crystal; system; functional; adsorption-induced deformation energy of the surface [eV]; adsorbate deformation energy [eV]; adsorbate-surface interaction energy E_int at the adsorbed geometry [eV]; nonlocal vdW term of the adsorption energy [eV]
HNMe2 adsorbed on α-cristobalite SiO2(101) with 4.9 single silanols per nm²; molecularly adsorbed at 0.61 per nm²; r2SCAN+rVV10; 0.38; 0.01; -1.28; -0.18